r2SCAN+U run on rhombohedral MnNiTl2O6 (R-3) finished: formation energy from the elements = -1.22 eV/atom
DFT (PBE) run on hexagonal CdPdLu (P-62m) finished: formation energy from the elements = -0.66 eV/atom
DFT (r2SCAN) run on LaBiTe (P4/nmm) finished: formation energy from the elements = -1.42 eV/atom
DFT (r2SCAN) run on orthorhombic Ni2BaGe (Pmmn) finished: formation energy from the elements = -0.39 eV/atom
r2SCAN+rVV10 run on monoclinic MoHfAs4 (Cm) finished: formation energy from the elements = -0.55 eV/atom
DFT (r2SCAN) run on SrCu2Ga2 (I4/mmm) finished: formation energy from the elements = -0.31 eV/atom
DFT (r2SCAN) run on tetragonal ZrThF8 (P-4) finished: formation energy from the elements = -4.22 eV/atom
r2SCAN+D4 run on triclinic ZrCl3 (zirconium(III) chloride) (P-1) finished: formation energy from the elements = -2.08 eV/atom [observed: ZrCl3 (phase not stated): formation enthalpy = -179 kcal/mol (single crystal, 298.15 K)]
r2SCAN+rVV10 run on hexagonal Zr2KTe3 (P-6m2) finished: formation energy from the elements = -1.07 eV/atom
r2SCAN+D3 run on SbF3 (Pnma) finished: formation energy from the elements = -2.48 eV/atom [observed: SbF3 (orthorhombic, Ama2): formation enthalpy = -915.5 kJ/mol (298 K)]
DFT (r2SCAN) run on Tl4BSe3Br (R3m) finished: formation energy from the elements = -0.49 eV/atom
r2SCAN+rVV10 run on monoclinic Ga4Ni3Na6K2 (C2/m) finished: formation energy from the elements = -0.12 eV/atom
r2SCAN+rVV10 run on rhombohedral AlZnAsTe (R3m) finished: formation energy from the elements = -0.52 eV/atom
DFT (r2SCAN) run on tetragonal PtCoP (P4/nmm) finished: formation energy from the elements = -0.42 eV/atom
r2SCAN+rVV10 run on triclinic Mo3Ti2Si3 (P1) finished: formation energy from the elements = -0.65 eV/atom
DFT (r2SCAN) run on monoclinic Ti16Nd8Li6O47 (Pm) finished: formation energy from the elements = -3.33 eV/atom
DFT (r2SCAN) run on orthorhombic SnCaCs2H6 (Amm2) finished: formation energy from the elements = -0.28 eV/atom
DFT (r2SCAN) run on cubic NbTl3S4 (I-43m) finished: formation energy from the elements = -0.80 eV/atom
DFT (r2SCAN) run on orthorhombic Pb2Sr (Imma) finished: formation energy from the elements = -0.49 eV/atom
DFT (r2SCAN) run on orthorhombic IrMoP (Pnma) finished: formation energy from the elements = -0.55 eV/atom
DFT (r2SCAN) run on InSnF3 (P21/c) finished: formation energy from the elements = -2.15 eV/atom
DFT (r2SCAN) run on CaCuSiH (P-6m2) finished: formation energy from the elements = -0.28 eV/atom
DFT (r2SCAN) run on Ba2PtTiO6 (Fm-3m) finished: formation energy from the elements = -2.56 eV/atom
r2SCAN+D4 run on ScHO (F-43m) finished: formation energy from the elements = -2.44 eV/atom
DFT (PBEsol) run on cubic Cs4N9Br (Im-3) finished: formation energy from the elements = -0.44 eV/atom
DFT (r2SCAN) run on rhombohedral ThZrCN4 (R3m) finished: formation energy from the elements = -1.28 eV/atom
DFT (r2SCAN) run on monoclinic AgSCN (silver rhodanide) (C2/c) finished: formation energy from the elements = 0.21 eV/atom [observed: formation enthalpy = 21.9 kcal/mol, or 0.237 eV/atom (calorimetry)]
r2SCAN+rVV10 run on KMo6S6 (P-6) finished: formation energy from the elements = -0.77 eV/atom
DFT (r2SCAN) run on Lu2HgS4 (Fd-3m) finished: formation energy from the elements = -1.74 eV/atom
DFT (r2SCAN) run on tetragonal Co2LuGe2 (I4/mmm) finished: formation energy from the elements = -0.50 eV/atom
DFT (PBEsol) run on rhombohedral La2N (R-3m) finished: formation energy from the elements = -0.94 eV/atom
r2SCAN+rVV10 run on CsKTeO3 (P-3m1) finished: formation energy from the elements = -1.69 eV/atom